Calculated properties

| compound | system | functional | remark | segregation energy from substitutional solution in bulk molybdenum (negative when the solute is bound) [eV] |
|---|---|---|---|---|
| Mn impurity at the Σ9 (114)[1-10] symmetric tilt grain boundary in body-centered cubic Mo | substituting for Mo 2.1 Å from the boundary plane, one solute atom per 0.84 nm² | r2SCAN meta-GGA | this method missed its lab check | -0.03 |